{"formula": "Sn3CSi12", "sg": "I-4m2", "xc": "GGA-PBE", "remark": "doubtful: it includes the strain energy of another functional's geometry", "energy of mixing from SnSi3 and CSi3 in the P-4m2 structure [meV/atom]": 121.0}